First-principles data

1. Ga2O3 (amorphous), O atom (bonded to 3 Ga; 3.09 Å from the defect) at an O vacancy (charge +2; the missing O was bonded to 4 Ga; nearest metals Ga at 2.1 Å, Ga at 2.1 Å, Ga at 2.3 Å, Ga at 2.4 Å and Ga at 3.1 Å): LAK on r2SCAN geometries (remark: such values missed their lab check; a learned potential made the glass) ¹⁷O NMR quadrupolar coupling parameter C_Q 6.52 MHz
2. In2O3 (amorphous), O atom (bonded to 4 In; 3.27 Å from the defect) at interstitial H (charge -1; as a hydroxyl; nearest metals In at 2.6 Å, In at 2.7 Å, In at 2.7 Å, In at 2.9 Å and In at 2.9 Å): LAK on r2SCAN geometries (remark: such values missed their lab check; a learned potential made the glass; metals trap two of the electrons, and in HSE06 such forms are almost never as stable as charge +1; includes a lasting rearrangement of the glass) ¹⁷O NMR quadrupolar coupling parameter C_Q -3.51 MHz
3. amorphous In-Ga-Zn oxide (In:Ga:Zn = 2:1:1), O atom (bonded to 3 In and 1 Ga; 2.96 Å from the defect) at an O vacancy (charge 0; the missing O was bonded to 1 In, 2 Ga and 1 Zn; nearest metals Ga at 1.6 Å, Ga at 1.6 Å, In at 2.2 Å, Zn at 2.4 Å and In at 3.7 Å): LAK on r2SCAN geometries (remark: such values missed their lab check; a learned potential made the glass) ¹⁷O NMR quadrupolar coupling parameter C_Q -1.34 MHz
4. amorphous indium gallium oxide with an atomic In:Ga ratio of 1:5, O atom (bonded to 3 Ga at 1.86 to 1.88 Å), defect-free, melt-quenched sample 8: r2SCAN with semicore states (remark: such values missed their lab check; a learned potential made the glass) ¹⁷O NMR quadrupolar coupling parameter C_Q 5.31 MHz
5. amorphous indium gallium oxide with an atomic In:Ga ratio of 2:1, O atom (bonded to 2 In and 2 Ga; 2.70 Å from the defect) at interstitial H (charge -1; as H on metal; nearest metals Ga at 1.7 Å, In at 2.2 Å, In at 2.8 Å, Ga at 2.9 Å and Ga at 3.1 Å): HSE06 on r2SCAN geometries (remark: such values missed their lab check; a learned potential made the glass; the structure isn't a minimum in HSE06; usually not the lowest form at this charge; the sign means little, as η is near 1) ¹⁷O NMR quadrupolar coupling parameter C_Q 3.06 MHz
6. amorphous InGaZnO_x (In/Ga/Zn molar ratio 1/2/1), O atom (bonded to 1 In and 2 Ga; 1.92 Å from the defect) at interstitial H (charge -1; as a hydroxyl; nearest metals Ga at 2.3 Å, Ga at 2.4 Å, In at 2.5 Å, Ga at 2.6 Å and In at 2.9 Å): DFT (r2SCAN) (remark: such values missed their lab check; a learned potential made the glass; metals trap two of the electrons, and in HSE06 such forms are almost never as stable as charge +1; includes a lasting rearrangement of the glass) ¹⁷O NMR quadrupolar coupling parameter C_Q 5.31 MHz, asymmetry parameter of the nuclear quadrupole interaction 0.60
7. amorphous In-Ga oxide (In:Ga = 1:2), O atom (bonded to 2 In and 1 Ga at 1.79 to 2.12 Å), defect-free, quenched sample 3: r2SCAN with semicore states (remark: such values missed their lab check; a learned potential made the glass; the sign means little, as η is near 1) ¹⁷O NMR quadrupolar coupling parameter C_Q -4.92 MHz
8. amorphous InGaZnO_x (In/Ga/Zn molar ratio 10/1/1), O atom (bonded to 3 In and 1 Zn at 1.95 to 2.56 Å), defect-free, melt-quenched sample 7: r2SCAN with semicore states (remark: such values missed their lab check; a learned potential made the glass) ¹⁷O NMR quadrupolar coupling parameter C_Q 2.10 MHz
9. amorphous gallium zinc oxide with an atomic Ga:Zn ratio of 5:1, O atom (bonded to 3 Ga at 1.83 to 1.92 Å) (the highest in coupling of 3 such), defect-free, melt-quenched sample 6: LAK on r2SCAN geometries (remark: such values missed their lab check; a learned potential made the glass) ¹⁷O NMR quadrupolar coupling parameter C_Q 5.69 MHz
10. amorphous InGaZnO_x (In/Ga/Zn molar ratio 5/1/6), O atom (bonded to 2 In and 2 Zn at 2.02 to 2.13 Å), defect-free, melt-quenched sample 7: r2SCAN with semicore states (remark: such values missed their lab check; a learned potential made the glass) ¹⁷O NMR quadrupolar coupling parameter C_Q 3.03 MHz
11. amorphous InGaZnO_x (In/Ga/Zn molar ratio 2/3/1), O atom (bonded to 3 In and 1 Zn at 1.94 to 2.29 Å), defect-free, melt-quenched sample 3: LAK on r2SCAN geometries (remark: such values missed their lab check; a learned potential made the glass) ¹⁷O NMR quadrupolar coupling parameter C_Q 3.66 MHz
12. amorphous gallium zinc oxide with an atomic Ga:Zn ratio of 1:2, O atom (bonded to 4 Zn; 3.18 Å from the defect) at an O vacancy holding one H (charge +1; as H on metal; the missing O was bonded to 1 Ga and 2 Zn; nearest metals Ga at 1.8 Å, Zn at 1.9 Å, Zn at 2.6 Å, Zn at 3.4 Å and Ga at 3.4 Å): LAK on r2SCAN geometries (remark: such values missed their lab check; a learned potential made the glass) ¹⁷O NMR quadrupolar coupling parameter C_Q 2.22 MHz